Simulation summary

With HSE06 ΔSCF, we obtain for a Si atom (bonded to 4 O at 1.59 to 1.69 Å; 5.5 Å from the defect's centre; 1.2 Å into the amorphous SiO2 from the interface) at interstitial H (charge +1; 0.4 Å into the amorphous SiO2 from the interface) in a stack of monoclinic HfO2(001) film on an amorphous SiO2 substrate (remark: atoms' shifts narrowly missed their lab check; one small model of the interface; the frozen core made Si's shifts 12% too large in test molecules) a Si 2p BE shift vs. the same atom without the defect of 0.24 eV. Calculations on an F atom (bonded to C, and to Ti of the surface; F-C 1.57 Å, F-surface Ti 2.10 Å; one of 2 alike) of intact adsorbed hexafluorobutadiene on bare, unpassivated (001) surface of the C54 polymorph of TiSi2 (at a coverage of 0.64/nm²) with r2SCAN ΔSCF on r2SCAN+rVV10 geometries (remark: not checked against measurements; the thin slab distorts; the surface is metastable, as it has a lower form; at best metastable, as a reacted form is lower) yield a chemical shift ΔEb of the F 1s photoelectron line against C4F6 vapour (F on C, 1.35 Å from its non-hydrogen neighbour) once the substrate's work function before adsorption is added of -4.31 eV, an initial-state part of the F 1s shift (relative to F bonded to C in gaseous C4F6, 1.35 Å from its heavy neighbour, after adding the adsorbate-free surface's work function) of -0.27 eV and a final-state (screening) part of the F 1s shift (relative to F bonded to C in gaseous C4F6, 1.35 Å from its heavy neighbour, after adding the adsorbate-free surface's work function) of -4.04 eV. Calculations on the etch step (*Si)(*SiH)SiF2 + H2O(g) → (*Si)SiF2(OH) + *SiH2 (H2O breaking the Si-Si chain bond; once the site has reacted with 1 HF) on Si(110), with one H on each top Si atom (1.25 nm² cell) with rev-vdW-DF2//r2SCAN+rVV10 (remark: not checked against measurements) yield an adsorption energy before reaction (negative if bound) of -0.20 eV, a reaction energy referenced to the separated reactants of -0.07 eV and a reaction energy from the separated reactants to the product, at the best site found of -0.33 eV. Calculations on [Pd(CH3N5)(OH)(H2O)2]⁺(aq) (square planar, singlet, ligand bound by 1 ring N, protonated at ring N; ligand, in any protonation state: 5-aminotetrazolate) with B3LYP-D4/C-PCM with no outer waters yield a maximum harmonic frequency ω_max of 3783 1/cm. With HSE06, we obtain for Fe on Cd's site in wurtzite CdS [P63mc] (remark: this method missed its lab check on levels) an E_ZPL (electron capture, initial charge +1) of 1.49 eV, a lattice reorganization energy λ (e⁻ capture, initial q = +1) of 0.36 eV, an average phonon energy ⟨ħω⟩ for electron trapping at a defect of charge +1 of 35 meV, a lower bound to the Huang-Rhys S factor for electron capture at a centre in charge state +1 of 10.5, a classical electron capture barrier for charge state +1 of 0.87 eV and a vertical emission energy for radiative electron capture by the +1 state of 1.13 eV. With r2SCAN, we obtain for a Mg substitutional on Si in 4H-SiC (quasi-cubic Si site, spin moment 1 μB in charge state -1 and 0 μB in charge state -2) (remark: such values missed their lab check) an emission bandwidth at 0 K for electron capture by a center of charge -1 of 0.39 eV and a spectral width of the emission at T = 0 K (h⁺ capture, initial q = -2) of 0.28 eV. Calculations on the first intermediate in the aqueous cleavage of the Ge-O bond of GeCl2(OH)-OGeH3 (a cluster model of GeO2) by F⁻ (3 further explicit waters, etchant at 1 mol/L, associative path; at this point: adduct) with ωB97M-V/SMD//B3LYP-D4 yield a Wiberg bond index of the Ge–O bond to the leaving group of 0.74, an IAO-derived charge of the germanium center of 1.47 e, an IAO charge on the leaving O of -0.91 e and a new-bond Ge–F Wiberg index of 0.46. Calculations on Sr-substituted polar orthorhombic HfO2 with Sr on 3.12% of cation sites and 1.56% of the O sites vacant to compensate it ((001) film, -1% biaxial strain, Hf31SrO63 SQS cell, homogeneous polarization switching via Pbcm with O crossing the cation planes) with PBEsol (remark: not checked against measurements) yield a polarisation switching barrier of 155.7 meV per formula unit, an energy difference between the reversed and initial states at fixed dopant positions of -0.2 meV per formula unit and a spontaneous polarization Ps (half the switched charge along c) of 65.1 μC/cm2. Calculations on the Si-Si bond-breaking attack of OH⁻(aq) on the Si(SiH3)(OH)2-SiH3 cluster model of silicon (3 extra explicit H2O, [etchant] = 1 M, associative pathway) with DLPNO-CCSD(T)/CBS//B3LYP-D4 plus ωB97M-V/SMD solvation (remark: this method missed its lab check) yield a Δ‡G at 25 °C (greatest increase from the reactants or any preceding local minimum) of 51.3 kJ/mol and a log10 of the reaction rate per bond in 1/s from the Eyring equation at 25 °C with 1 M etchant of 3.8. With r2SCAN, we obtain for the (21-31) twin boundary of AlB2-structured TiB2 (remark: not checked against measurements) a work of separation W_sep to relaxed, clean crystal surfaces of 5.10 J m-2 and an ideal brittle fracture energy of the perfect lattice on the GB planes of 8.04 J m-2. Calculations on a Ga atom (neighbours O at 1.81, 1.87, 1.87 and 1.91 Å; nearest metal Zn at 2.99 Å) in amorphous In-Ga-Zn oxide (In:Ga:Zn = 3:1:2) (defect-free, quenched sample 7) with LAK ΔSCF on r2SCAN geometries (remark: not checked against measurements; a learned potential made the glass) yield a XPS chemical shift ΔEb of the Ga 2p level relative to its mean in the defect-free film of 0.30 eV. With r2SCAN, we obtain for C on Al's site next to F on O's site in alpha-Al2O3 [R-3c] (charge 0, C1 symmetry, atom: the defect's C, with 3 O and 1 Al as neighbours) a highest single-atom vibrational wavenumber with all other atoms frozen of 878 1/cm, a ν̃_E (intermediate-stiffness axis, all other atoms fixed) of 729 1/cm and a lowest principal Einstein frequency of the atom with the rest of the lattice held fixed of 697 1/cm.